DFT results

LC-ωPBE-D3(BJ)/SMD//B3LYP-D4 run on Ge–Si bond cleavage in GeH2(SiH3)-SiH3 (a cluster model of SiGe) by F⁻ in aqueous solution, 1 further explicit water, etchant at 1 mol/L, direct path with no adduct (remark: this method missed its lab check; with so few waters the separated reactants lie too high, so the etchant seems too reactive) finished: free energy of the pre-reaction complex with respect to the isolated reactants at 25 °C = 30.0 kJ mol⁻¹, Gibbs energy of the first transition state relative to the separated reactants (Ge-F forms, Ge-O forms and Ge-Si breaks, 25 °C) = 146.4 kJ/mol, G(intermediate) − G(separated reactants) at 25 °C (bond broken, new group on the center) = 143.9 kJ mol⁻¹, ΔG of TS2 vs. separated reactants (H transfer, 25 °C) = 149.9 kJ mol⁻¹, free energy of the product complex with respect to the isolated reactants at 25 °C = 45.6 kJ mol⁻¹
r2SCAN+rVV10 run on tetragonal (P42/nmc) Hf0.25Zr0.75O2 with Ga on 6.25% of the cation sites and compensating vacancies on 1.56% of the O sites, stress-free, one quasi-random Zr23Hf7Ga2O63 cell finished: density = 7.020 g cm⁻³, effective polar vibrational mode frequency = 204 1/cm